- rocksalt silver chloride in Fm-3m, cubic: r²SCAN total magnetic moment per atom 0.00 μB per atom